Simulation summary

HfSbY (space group P4/nmm, #129), (001)-oriented surface, 8.1 Å film / r2SCAN+rVV10 / WF: 2.2 eV
CrRu$_3$ (space group P6$_3$/mmc, #194), (0001)-oriented surface, 6.3 Å film / MGGAC (remark: doubtful) / WF: 4.7 eV
Hf$_2$Mg$_3$ (space group R$\bar{3}$m, #166), (11$\bar{2}$0)-oriented surface, 11.1 Å film / HSE06 / WF: 3.3 eV
Sr4Mg3Zn2, (110) film, about 8 Å thick (on the ordered crystal's own axes), with Ga for the outermost Zn / HSE06 / WF: 2.7 eV
BaCuSr$_2$, (11$\bar{2}$0) thin film, about 9 Å thick (on the ordered crystal's own axes), with Ca for the outermost Ba / rev-vdW-DF2 / WF: 2.7 eV
AgIn$_5$, (010) thin film, about 13 Å thick / WC / WF: 4.2 eV
Ag$_3$Al$_2$Ga (space group Pmmn, #59), (010)-oriented surface, 4.4 Å film / LDA (remark: doubtful) / WF: 4.6 eV
NbPd$_3$Zn$_2$ (space group P4/mmm, #123), (110)-oriented surface, 6.0 Å film / optPBE-vdW / WF: 4.6 eV
Ag2SbS3 (space group Imm2), (010) surface, 11.8 Å film / MGGAC (remark: doubtful) / WF: 5.6 eV
CuGeO$_3$, 2D sheet / LDA (remark: doubtful) / WF: 6.6 eV
BiSe$_4$Te (space group P$\bar{1}$, #2), 2D sheet, 2 layers / rVV10 / WF: 5.8 eV
NbPt$_5$V$_4$ (space group P4/mmm, #123), (110)-oriented surface, 7.6 Å film / r2SCAN+SOC / WF: 4.7 eV
Hf$_5$N$_4$ (space group I4/m, #87), (100)-oriented surface, 10.6 Å film / PBEsol / WF: 2.9 eV
C$_3$TaTi$_2$ (space group P$\bar{3}$m1, #164), (10$\bar{1}$0)-oriented surface, 10.7 Å film / r2SCAN+SOC / WF: 4.1 eV
RuTa$_3$W$_2$ (space group P4/mmm, #123), (101)-oriented surface, 12.1 Å film / HISS+SOC / WF: 3.9 eV
Mg$_6$Pd$_2$Zn (space group P$\bar{3}$m1, #164), (11$\bar{2}$0)-oriented surface, 4.6 Å film / HSE06 / WF: 3.5 eV
InNi$_3$ (space group I4/mmm, #139), (100)-oriented surface, 5.7 Å film / vdW-DF-C09 / WF: 4.5 eV
Ru3CuAl2 (space group P-3m1), (10-10) surface, 3.6 Å film / PBEsol / WF: 4.5 eV
Al$_3$CrGe$_2$La$_3$ (space group P$\bar{6}$2m, #189), (10$\bar{1}$0)-oriented surface, 12.4 Å film / r2SCAN+rVV10 / WF: 2.7 eV
CSb$_2$Ti$_6$ (space group Fm$\bar{3}$m, #225), (101)-oriented surface, 4.8 Å film / r²SCAN / WF: 4.1 eV
Ti2InN (space group R3m), (11-20) surface, 4.6 Å film / r2SCAN+SOC / WF: 3.7 eV
MnNiP (space group P4/nmm, #129), (100)-oriented surface, 8.4 Å film / PBEsol / WF: 4.7 eV
CdEuSn (space group P6$_3$mc, #186), (10$\bar{1}$0)-oriented surface, 8.5 Å film / r²SCAN / WF: 4.4 eV
MoNbW$_4$ (space group Amm2, #38), (010)-oriented surface, 9.5 Å film / PBEsol / WF: 4.3 eV